We ran r2SCAN+rVV10 on Ni$_3$Be$_2$Si(11$\bar{2}$0) surface (space group P$\bar{3}$m1) (NM calculation) and found that its surface energy is 2.23 J/m².